Within DFT (r2SCAN), intergranular diffusion of Ge along the Σ5 (310)[001] symmetrical tilt boundary in fcc Au (remark: this method missed its lab check; may depend on the cell's width) is found to have an E_m^[001] (Ge interstitial/interstitialcy) of 0.37 eV and an E_m^[13̄0] (Ge interstitial/interstitialcy) of 0.60 eV.